Calculated properties

beta-Ga2O3 [C2/m], Mg on Ga's site next to interstitial Ga, charge +1, spin 1/2, on the Ga site with 6 O at a mean 2.00 Å, about C1 symmetry, nucleus: Mg with 6 O at 2.01 to 2.17 Å, part of the defect, 3.22 Å from the atom with the most spin
functional: DD-PBE0 on HSE06 geometries
remark: this charge is never the stable one
integrated spin magnetization in the atom's Voronoi volume: 0.000 electrons

Ge(111) terminated with one H per outermost Ge atom, etch step (*Ge)SiH2(OH) + H(g) → *Ge• + SiH3(OH)(g) (H• breaking the last Si-Ge back bond, from the Si side), surface area of 1.25 nm² per cell
functional: rev-vdW-DF2//r²SCAN+rVV10
remark: r2SCAN+rVV10 missed its lab check on barriers; no saddle was found; semilocal DFT tends to lower or remove radicals' barriers
largest cumulative energy rise from any state to a later one on the reaction and desorption pathway: 0.22 eV

B-niobium pentoxide, As-on-O substitution, 8f Wyckoff site, 2 Nb neighbours at a mean 1.94 Å, elemental reservoirs
functional: r²SCAN with HSE06 band edges
remark: a lower state may be missing; an unsure finite-size correction; not checked against measurements
formation energy with the Fermi level at midgap: 0.71 eV
stable charge state q at midgap EF: 7 e

monoclinic HfO2 [P21/c], Y on Hf's site next to Y on Hf's site, charge -1, spin 1/2, about C1 symmetry, nucleus: Hf with 7 O at 2.04 to 2.26 Å, 3.89 Å from the atom with the most spin
functional: r²SCAN on HSE06 geometries
remark: a lower, rearranged state exists; the isotropic part lacks core polarization
Hf-177 isotropic HFCC: -4.09 MHz
¹⁷⁷Hf anisotropic hyperfine parameter b (A∥ = a + 2b): -0.08 MHz

gaseous Mg(NMe2)(OH), name: (dimethylamido)(hydroxo)magnesium
functional: G0W0@ωB97X-D3(BJ)//ωB97X-D3(BJ)
remark: not checked against measurements
ionisation energy of occupied level 2, counted from the highest, degenerate levels grouped: 10.9 eV
ionisation energy of occupied level 3, counted from the highest, degenerate levels grouped: 11.0 eV
ionisation energy of occupied level 4, counted from the highest, degenerate levels grouped: 12.7 eV
ionisation energy of occupied level 5, counted from the highest, degenerate levels grouped: 13.4 eV
ionisation energy of occupied level 6, counted from the highest, degenerate levels grouped: 14.6 eV
ionisation energy of occupied level 7, counted from the highest, degenerate levels grouped: 15.0 eV

amorphous phase of GeS2, reaction Ge-S + NH3 → Ge-NH2 + H-S of one molecule with one Ge-S bond, for one representative 2.22 Å Ge–S bond, attacked Ge coordinated by 4 S, leaving S by 2 Ge, Ge–S–Ge angle 100°
functional: rev-vdW-DF2 on r²SCAN+rVV10 geometries
remark: barely checked against measurements; a learned potential made the glass; other bonds change too; probably about 0.2 eV too low, to judge by coupled cluster on molecules; the highest of 2 saddles; includes the molecule's move from another atom, where it may react more easily
ΔE‡ relative to the molecule's lowest minimum beside the bond: 1.11 eV

hafnium silicate [#141], Al-Si pair (Al(Si)–Si(Hf)), charge -2, spin 1/2, about C1 symmetry, nucleus: O with 1 Si at 1.67 Å, 1 Al at 1.75 Å and 1 Hf at 2.22 Å, 1.67 Å from the atom with the most spin
functional: r²SCAN on HSE06 geometries
remark: in a test radical the isotropic part was over 25% off the all-electron value
¹⁷O isotropic hyperfine coupling constant: -57.5 MHz
¹⁷O anisotropic hfi parameter (A∥ − a)/2: -8.48 MHz

siloxane-terminated α-quartz SiO2(0001) surface, C atom (in C3H8N; bonded to 3 H and C) of the adsorbed product of the step Hf(NEtMe)4 → Hf(NEtMe)3* + NEtMe*, at a coverage of 0.70/nm²
functional: r²SCAN ΔSCF on r²SCAN+rVV10 geometries
remark: not checked against measurements; the product may have lower forms
C 1s binding energy shift relative to C bonded to 3 H and one C in gas-phase Hf(NEtMe)4: 0.78 eV
C 1s initial-state shift with respect to C bound to 3 H and C in the gas-phase Hf(NEtMe)4 molecule: 1.43 eV
screening contribution to the C 1s CLS relative to gas-phase TEMAHf (C bonded to 3 H and C): -0.65 eV

CH2C(O)CHC(CH2)O adsorbed on the Al/Ru termination of RuAl(110)
functional: rev-vdW-DF2
shortest interfacial C–Ru bond, adsorbate C to surface Ru: 2.13 angstrom
shortest interfacial O–Al bond, adsorbate O to surface Al: 1.92 angstrom
shortest interfacial O–Ru bond, adsorbate O to surface Ru: 2.27 angstrom
length of the longest C-C bond within the adsorbed species: 1.47 angstrom
largest C-O bond length inside the adsorbate: 1.38 angstrom

W(NtBu)2(NMe2)2 adsorbed on a free monolayer of WSe2, molecular adsorption, coverage 0.66 nm⁻²
functional: RPBE-D3//r²SCAN+rVV10
remark: not checked against measurements
binding energy to the surface (negative if bound): -1.00 eV

hydroxyl-terminated α-Al2O3(0001) (15.3 μ-OH/nm²), band of the O-H stretch of hydrogen-bonded OH bonded to two Al and Hf (the higher in wavenumber of 2 such; one mode per cell) at the reacting site after the step O-H* + Hf(OMe)4 → O-Hf(OMe)3* + MeOH, in-plane cell area of 1.4 nm²
functional: DFT (PBEsol)
remark: not checked against measurements; the product may have lower forms; rough, from few k-points
sum of the two in-plane components of the infrared intensity per cell: 87 km/mol

acid hydrolysis of the In–As bond in the InAs cluster model In(OH)2(H2O)-AsH2 by aqueous H3O⁺, 2 additional explicit water molecules, 1 M etchant, hydrolysis
functional: ωB97M-V/C-PCM//B3LYP-D4
remark: this method missed its lab check; includes the metal's uptake of water; the metal may hold too few waters
Gibbs free energy of the reactant complex relative to the separated reactants at 25 °C: -66.7 kJ/mol
free energy of transition state TS1 above the separated reactants, transfer of 3 H, 25 °C: 57.6 kJ/mol
ΔG(intermediate) vs. separated reactants (bond intact, no new ligand on the metal except H2O, 25 °C): 6.5 kJ/mol
Gibbs free energy change ΔG on going from the separated reactants to the second TS (In–As scission) at 25 °C: 10.1 kJ/mol
ΔG of the product complex vs. separated reactants (25 °C): -5.4 kJ/mol

aqueous reaction in which water splits the Si-O bond of the Zr-silicate cluster SiF3-OZr(OH)3, associative reaction in pure water with 3 more waters included explicitly
functional: ωB97M-V/SMD//B3LYP-D4
remark: this method missed its lab check; includes the metal's uptake of water; the metal may hold too few waters; forms with a further bridge, which can be much lower, were left out
Gibbs free energy change for forming the third intermediate (adduct) from the isolated reactants at 25 °C: -30.5 kJ/mol
ΔG(INT4) vs. separated reactants (adduct, 25 °C): -23.0 kJ/mol
ΔG(TS5, Si-O breaking) at 25 °C relative to separated reactants: -6.3 kJ/mol
ΔG of the product complex vs. separated reactants (25 °C): -44.7 kJ/mol

bare (10-10) surface of GaN, etch step NF3(g) → 3 F (each on 1 Ga) + N (on 1 N), which frees N2, with the surface's Ga-N formed, and Ga-N and Ga-N parted (NF3 breaking its N-F bond), simulation cell of 0.99 nm²
functional: r²SCAN+rVV10
remark: charges from the smooth valence density
AIM atomic charge of the reacting Ga at the TS geometry: 1.63 e
AIM atomic charge of the reacting F at the TS geometry: -0.43 e

amorphous Si2N2O with 1.7 NH2, 3.4 OH and 3.4 NH per nm², etch step (*N)(*O)2Si(NH2) + HF(g) + H2O(g) → (*O)2SiF(NH2) + *NH + H2O(g) (HF breaking the Si-N back bond, with H2O as the proton's relay), at the Si that starts bonded to O at 1.63, O at 1.64, N at 1.71 and N at 1.72 Å, whose 1.72 Å bond breaks, 1.18 nm² cell
functional: HSE06-D3(BJ)//r²SCAN+rVV10
remark: not checked against measurements; one patch of a glass that a learned potential made; one site of one small amorphous model; the surface is metastable, as it has a lower form
combined adsorption energy E_ads of both molecules in the pre-reaction complex (negative if favourable): -1.58 eV

amorphous phase of Si4O5N2, reaction Si-O + HCl → Si-Cl + H-O of one molecule with one Si-O bond, one typical bond, r = 1.64 Å, θ(Si–O–Si) = 117°, nearest neighbors of attacked Si: 3 O and 1 N, of leaving O: 2 Si
functional: transition-state theory on r²SCAN+rVV10
remark: not checked against measurements; a learned potential made the glass; no tunnelling or back reaction
log₁₀ A (pre-exponential factor A in s⁻¹, with zero-point correction, 900 °C): 12.1

Mg_6 on fully CH3-terminated Si(111) (one CH3 on each top Si atom), unreacted adsorbed state
functional: rev-vdW-DF2
remark: the same calculation in r2SCAN+rVV10 missed its lab check; a larger cell may hold a lower, longer shape; the heaped form may be barely stable, or a saddle
energy of the heaped or upright form relative to the flat-lying form: -0.18 eV

amorphous Ga-Zn oxide (Ga:Zn = 1:1), O atom (bonded to 1 Ga and 3 Zn; 3.19 Å from the defect) at an O vacancy (charge +2; the missing O was bonded to 1 Ga and 3 Zn; nearest metals Ga at 2.1 Å, Zn at 2.7 Å, Zn at 2.8 Å, Zn at 2.9 Å and Ga at 3.2 Å)
functional: LAK on r²SCAN geometries
remark: such values missed their lab check; a learned potential made the glass; includes a lasting rearrangement of the glass
oxygen-17 quadrupolar coupling C_Q: 1.99 MHz

bixbyite In2O3 [Ia-3], N on O's site next to Si on In's site, charge +4, C1 symmetry, local vibrational mode: the highest of 6 found about its light atoms, shared by the defect's Si and N
functional: RPBE at r²SCAN's lattice
remark: its lab check passed, but had no case like this; the defect has a further local mode, which wasn't calculated
vibrational frequency in the harmonic approximation: 962 cm^-1

vacant Ge site near the interface between a SiO2 layer and the underlying Si0.75Ge0.25(001) held at the in-plane lattice constant of Si, distance into Si0.75Ge0.25 from interface 2: 4.7 Å, first coordination shell of 1 Ge and 3 Si
functional: r2SCAN meta-GGA
remark: one site in one model; shallow levels aren't counted; a nearby site is lower; a lower state of another sort isn't counted; the defect moves or rebonds away from this site
equilibrium trap charge state with the Fermi level at Ev of Si0.75Ge0.25: 0.00 e
q (EF at Si0.75Ge0.25 CBM): -1 e

Ga-Zn-O in the amorphous phase (Ga:Zn at. ratio 2:1), Ga atom (bonded to 4 O; 3.64 Å from the defect) at interstitial H (charge -1; as a hydroxyl; nearest metals Ga at 2.4 Å, Zn at 2.5 Å, Zn at 3.1 Å, Ga at 3.1 Å and Zn at 3.2 Å)
functional: HSE06 on r²SCAN geometries
remark: such values missed their lab check; a learned potential made the glass; it may ionize in a larger cell; metals trap two of the electrons
gallium-71 quadrupolar coupling C_Q: -17.7 MHz

bare CoSi2(111), ending in a Si-Co-Si trilayer, surface Co atom (bonded to 7 Si, and to P of the adsorbate; 2.0 Å below the adsorbate-free surface's top heavy atom) beside reacted PCl3 (split into P (on Co and Si), 2 × Cl (on Si) and Cl (on Co and Si)), coverage 0.91 per nm²
functional: r²SCAN ΔSCF on r²SCAN+rVV10 geometries
remark: its lab check passed, but had no case like this; other products may be lower
ΔBE(Co 2p3/2) vs. the substrate peak: -0.04 eV
ΔBE_initial(Co 2p3/2) vs. substrate peak: 0.33 eV
relaxation contribution to the Co 2p3/2 chemical shift with respect to the substrate peak: -0.37 eV

amorphous In-Ga-Zn-O (In:Ga:Zn = 2:3:1), In atom (bonded to 5 O; to 6 O without the defect; 2.43 Å from the defect) at an O vacancy holding one H (charge +1; as H on metal; the missing O was bonded to 1 In, 1 Ga and 2 Zn; nearest metals Zn at 1.9 Å, Zn at 2.0 Å, Ga at 2.1 Å, In at 2.4 Å and In at 3.3 Å)
functional: HSE06 on r²SCAN geometries
remark: such values missed their lab check, which had only other elements; a learned potential made the glass
C_Q (e²qQ/h) of ¹¹⁵In: -439 MHz

bare RuO2(110) surface, ordered monolayer of the sulfonic acid C12H26O3S (R-SO3H → RSO3* + H*, R = dodecyl, H* on a surface anion), molecular coverage 2.55 nm⁻², 1 per periodic cell
functional: BEEF-vdW on rev-vdW-DF2 geometries
remark: this kind of calculation missed its lab check; r2SCAN+rVV10's magnetism here may be an artefact; such changes were mostly too negative; without spin, though the layer may be magnetic
ΔWF upon coating: -0.98 eV